First-principles data

orthorhombic MoReB in Fmmm by DFT-r2SCAN → bulk modulus 355 GPa
tetragonal Sr<sub>2</sub>CoO<sub>4</sub> in I4/mmm by DFT-PBEsol (remark: the magnetic order is undecided) → magnetic moment 0.3 μB/atom